We ran r²SCAN-D4//ωB97X-D3(BJ) on gaseous Ga(OH) (name: hydroxogallium) (remark: not checked against measurements) and found that its vertical ionisation energy (VIE) is 9.56 eV and its adiabatic ionization potential is 9.49 eV.
When Cl on C's site next to a vacancy of Si in 4H-SiC in P63mc (4H polytype, charge -1, on the Si site with 4 C at 1.88 to 1.89 Å and the C site with 4 Si at 1.88 to 1.90 Å, atom: C with 3 Si at 1.78 to 1.79 Å, 2.1 Å from the defect) is calculated with r2SCAN meta-GGA, the ground-state q_Bader(C) is -2.62 e and the Δq_Bader(C) relative to the pristine bulk is 0.11 e.
We ran r2SCAN meta-GGA on an excess fluorine atom in a-Ta36Si14N50 (mean over cells) (remark: not checked against measurements; a cell of the glass isn't fully settled; a learned potential made the glass) and found that its zero-point correction to the solution energy at the most stable site (from F2 gas) is 0.04 eV, its zero-point correction to the activation energy of permeation (from F2 gas) is 0.02 eV and its zero-point correction to the activation energy of diffusion is -0.02 eV.
When a free-standing (110) film of 10 cation layers cut from zinc blende (F-43m) AlN (indexed on a 4.4 × 4.4 × 4.4 Å cell, 2×2 cell, with 5 H2O taken up on each face per 54 Å² cell) is calculated with r²SCAN+rVV10 (remark: not checked against measurements; sensitive to the arrangement of H; the k-mesh can miss a band edge), the Eea relative to the bulk conduction-band edge (mean of both sides) is 2.74 eV.
We ran rev-vdW-DF2 on the reaction CH3NCH* → CH3NC* + H* on Ni-terminated δ-Ni2Si(100) (axes b < a < c) and found that its length of the breaking C-H bond in the transition state is 1.58 Å, its rigid-slab imaginary frequency at the first-order saddle point, given as a positive number is 609 cm⁻¹, its net charge on the adsorbate at the saddle point (Bader partitioning) is -0.44 e and its zero-point energy correction to the forward activation energy is -0.16 eV.
We ran HSE06-D3(BJ)//r²SCAN+rVV10 on the reaction [C5H9O2]* + HfCl4 → Cl* + [C5H9O2]HfCl3 at a full inhibitor layer of pivalic acid (bound by tBuCOOH + OH* → C5H9O2* + H2O; 2.8 per nm²) on amorphous SiO2 with 4.1 OH per nm² (1.45 nm² cell) (remark: not checked against measurements; a higher saddle may lie on the way; one patch of a glass that a learned potential made; the slab has a lower form) and found that its ETS relative to the separated reactants is 0.04 eV and its activation energy Ea referenced to the adsorbed state is 1.20 eV.
We ran HSE06 hybrid DFT on a N-on-O substitution in monoclinic hafnium dioxide (in its lowest form at each charge) (remark: not checked against measurements) and found that its relaxation volume in charge state -1 with the Fermi level at the valence band maximum is 2.3 Å^3, its relaxation volume for q = -1, EF at the CBM is 2.2 Å^3, its dE_f/dε_∥ ((001) biaxial strain, tension positive, charge state -1, EF = E_VBM) is -65 meV/% and its linear coefficient of E_f(ε) for uniaxial stress in the [100] direction, ε > 0 in tension, charge state -1, εF at the VBM is -53 meV/%.
When interstitial H in amorphous In-Zn oxide (In:Zn = 1:5) (150-atom sample no. 2, Fermi level at the conduction band minimum, against ½H2) is calculated with HISS (remark: a learned potential made the glass; the activation energy is too high, to judge by measurements), the formation plus migration energy for long-range diffusion, from the lowest-energy site, charge state +1 is 0.33 eV.